| formula | symmetry | theory | formation energy per atom [eV atom⁻¹] |
|---|---|---|---|
| gamma-Y2Si2O7 | P21/c | DFT-r2SCAN | -3.5 |